cadmium pyrotantalate [Fd-3m, #227]; hybrid DFT (HSE06); computed Eg: 3.65 eV [experiment: band gap 3.35 eV]
Cs2RaO2 [R-3m]; hybrid DFT (HSE06); computed Eg: 2.06 eV
CuLiO2 [P-4m2, #115]; r²SCAN+U; computed Eg: 0.95 eV
HfSi2P4 [R3m, #160]; hybrid DFT (HSE06); computed Eg: 0.61 eV
NaScSe2 [R-3m]; hybrid DFT (HSE06); computed Eg: 2.20 eV
Mg2Sr2ON2 [R-3m, #166]; DD-r²SCANH with spin-orbit coupling; computed Eg: 3.91 eV
V2CN [P6_3/mmc, #194]; DFT (r2SCAN); computed Eg: 0.00 eV
orthorhombic lanthanum gallate; hybrid DFT (HSE06); computed Eg: 5.48 eV [experiment: band gap 4.4 eV (orthorhombic perovskite)]
HfAl8C7 [R-3m]; DFT (r2SCAN); computed Eg: 0.00 eV
ordered ZrCoGa1.5Al3.5 [Cmm2, #35]; DFT (r2SCAN); computed Eg: 0.00 eV
WMoTe4 [Pmma]; hybrid DFT (HSE06); computed Eg: 1.09 eV
Bi4PtRh3SrK [P4/nmm, #129]; r²SCAN+rVV10; computed Eg: 0.00 eV
Ga4In6TlRbO16 [P2/m, #10]; hybrid DFT (HSE06); computed Eg: 2.49 eV
BOI [Pnma]; rev-vdW-DF2; computed Eg: 2.54 eV
VZr6GdO16 [P1, #1]; DFT (r2SCAN); computed Eg: 2.72 eV
MgCu3Li3Te4 [R3m, #160]; r²SCAN+rVV10; computed Eg: 0.34 eV
Sn2Ir5Nb [I4/mmm, #139]; DFT (r2SCAN); computed Eg: 0.00 eV
SiS2O8 [Pnnm, #58], start: r²SCAN; GW (G0W0@r²SCAN); computed Eg: 8.27 eV
InHoBa2Te5 [Cmc2_1, #36]; DD-RSH-CAM (remark: 4f levels left out); computed Eg: 1.67 eV
ScSbO2 [R-3m]; DFT (r2SCAN); computed Eg: 0.00 eV
Mg16Sb8N23F [P1, #1], start: r²SCAN; GW (G0W0@r²SCAN); computed Eg: 2.89 eV
Cs6RbSiAs7S15 [P-1]; an optimally tuned hybrid with spin-orbit coupling; computed Eg: 3.05 eV
NbRhO4 [P-42_1m, #113]; hybrid DFT (HSE06); computed Eg: 2.80 eV
AlAgCs4Ge2Se8 [C2, #5]; HSE06+D3; computed Eg: 2.41 eV
HfTh3O8 [Pm-3m, #221]; hybrid DFT (HSE06); computed Eg: 4.73 eV
B5O6Cl3 [R-3c, #167]; hybrid DFT (HSE06); computed Eg: 6.03 eV
Pb2PO4I [P2_1/c, #14]; an optimally tuned hybrid with spin-orbit coupling; computed Eg: 4.15 eV
AlYN2 [I-42d, #122]; hybrid DFT (HSE06); computed Eg: 4.03 eV
Pr3RhTe4 [P32]; hybrid DFT (HSE06) (remark: 4f levels left out); computed Eg: 1.25 eV
IrBa2KO6 [P2_1/c, #14]; hybrid DFT (HSE06); computed Eg: 1.21 eV
Sn5Co8Mn3Ba [P4/mmm, #123]; DFT (r2SCAN); computed Eg: 0.00 eV
Sn4Ag3Na2K3O12 [C2/m, #12]; DFT (r2SCAN); computed Eg: 1.59 eV